Calculated properties

Calculations on a freestanding (0001)-oriented film of wurtzite ZnO (P63mc, 6 cation layers thick) (2×2 surface unit cell (36 Å²) with 3 each of NH2⁻ and H⁺ adsorbed on the positive and negative sides, respectively) with r2SCAN+rVV10 (remark: not checked against measurements; the relaxation didn't fully converge; includes the effect of the field from its faces' net charge) yield an excess stress per surface in the direction of the 6.46 Å cell edge (positive values tensile) of 2.21 N/m, an excess stress per surface transverse to the 6.46 Å cell edge (positive values tensile) of 2.21 N/m and a magnitude of the excess stress σxy per face (x along the 6.46 Å cell edge) of 0.00 N/m.